* 2H-YCuO<sub>2</sub>, at 9 GPa: DFT-LDA average volume per atom 13.8 Å^3/atom